[DFT-r2SCAN] Sc3Ir4Zn in R-3m, No. 166: shear modulus G = 78.3 GPa, elastic modulus (E) = 206 GPa, Poisson's ratio = 0.32, ρ = 12.8 g/cm^3, bulk modulus (K) = 187 GPa, elastic anisotropy (universal index) = 0.19
[r2SCAN+rVV10] C5H9LuN2O8 in C2221: shear modulus G = 16.0 GPa, elastic modulus (E) = 43.3 GPa, Poisson's ratio = 0.35, ρ = 2.69 g/cm^3, bulk modulus (K) = 46.1 GPa, elastic anisotropy (universal index) = 1.0
[DFT-r2SCAN] NaTmS2 in R-3m, No. 166: shear modulus G = 35.8 GPa, elastic modulus (E) = 87.5 GPa, Poisson's ratio = 0.22, ρ = 4.86 g/cm^3, bulk modulus (K) = 50.8 GPa, elastic anisotropy (universal index) = 0.40
[r2SCAN+rVV10] La6As5P in C2/m, No. 12: shear modulus G = 45.3 GPa, elastic modulus (E) = 113 GPa, Poisson's ratio = 0.24, ρ = 5.88 g/cm^3, bulk modulus (K) = 72.8 GPa, elastic anisotropy (universal index) = 0.74
[DFT-r2SCAN] NbNi2Al5 in I4/mmm, No. 139: shear modulus G = 97.7 GPa, elastic modulus (E) = 240 GPa, Poisson's ratio = 0.23, ρ = 5.19 g/cm^3, bulk modulus (K) = 149 GPa, elastic anisotropy (universal index) = 0.14
[DFT-r2SCAN] MnIr4 in I4/m, No. 87: shear modulus G = 181 GPa, elastic modulus (E) = 451 GPa, Poisson's ratio = 0.25, ρ = 19.5 g/cm^3, bulk modulus (K) = 298 GPa, elastic anisotropy (universal index) = 0.32
[DFT-r2SCAN] Hf4WZn3 in P4/mmm, No. 123: shear modulus G = 63.6 GPa, elastic modulus (E) = 165 GPa, Poisson's ratio = 0.29, ρ = 12.6 g/cm^3, bulk modulus (K) = 132 GPa, elastic anisotropy (universal index) = 0.71
[DFT-r2SCAN] Nb3Ru4Zn in P4/mmm: shear modulus G = 98.8 GPa, elastic modulus (E) = 261 GPa, Poisson's ratio = 0.32, ρ = 10.3 g/cm^3, bulk modulus (K) = 245 GPa, elastic anisotropy (universal index) = 0.13
[DFT-r2SCAN] Sc2Mn3Si4 in P21/c, No. 14: shear modulus G = 82.4 GPa, elastic modulus (E) = 189 GPa, Poisson's ratio = 0.15, ρ = 4.66 g/cm^3, bulk modulus (K) = 87.4 GPa, elastic anisotropy (universal index) = 0.29
[DFT-r2SCAN] Rh4Ga3Ge in P4/mmm, No. 123: shear modulus G = 55.7 GPa, elastic modulus (E) = 153 GPa, Poisson's ratio = 0.37, ρ = 10.5 g/cm^3, bulk modulus (K) = 203 GPa, elastic anisotropy (universal index) = 0.97
[r2SCAN+rVV10] EuMg2Bi2 in P-3m1, No. 164: shear modulus G = 27.1 GPa, elastic modulus (E) = 66.1 GPa, Poisson's ratio = 0.22, ρ = 6.67 g/cm^3, bulk modulus (K) = 39.4 GPa, elastic anisotropy (universal index) = 0.28
[DFT-r2SCAN] Sc4Ir3Pd in P4/mmm, No. 123: shear modulus G = 48.6 GPa, elastic modulus (E) = 133 GPa, Poisson's ratio = 0.37, ρ = 10.6 g/cm^3, bulk modulus (K) = 164 GPa, elastic anisotropy (universal index) = 2.2
[DFT-r2SCAN] MoPt6Ga in P4/mmm, No. 123: shear modulus G = 85.0 GPa, elastic modulus (E) = 229 GPa, Poisson's ratio = 0.35, ρ = 18.3 g/cm^3, bulk modulus (K) = 253 GPa, elastic anisotropy (universal index) = 0.22
[DFT-r2SCAN] Tb4PdGa12 in Im-3m, No. 229: shear modulus G = 59.9 GPa, elastic modulus (E) = 146 GPa, Poisson's ratio = 0.22, ρ = 8.31 g/cm^3, bulk modulus (K) = 87.2 GPa, elastic anisotropy (universal index) = 0.01
[DFT-r2SCAN] Sc3AsTe in P21/m, No. 11: shear modulus G = 41.5 GPa, elastic modulus (E) = 105 GPa, Poisson's ratio = 0.27, ρ = 4.93 g/cm^3, bulk modulus (K) = 74.3 GPa, elastic anisotropy (universal index) = 0.31
[DFT-r2SCAN] Sc5PdCu4 in P4/mmm, No. 123: shear modulus G = 43.6 GPa, elastic modulus (E) = 114 GPa, Poisson's ratio = 0.31, ρ = 5.67 g/cm^3, bulk modulus (K) = 101 GPa, elastic anisotropy (universal index) = 0.13